DFT results

Within LDA, a neutral C interstitial in Ca₆Ag₁₆N (Im3̄m) (46-atom cell) is found to have an average DOS within approximately ±0.4 eV of the Fermi level of 0.385 states/eV per atom.
An Au substitutional on Pd (next to 4 Cu, 4 Mg and 6 Pd) in Mg₄Pd₅Cu (P4/mmm) (1 in 20) was studied in r²SCAN, where its energy of substitution equals 0.2 eV.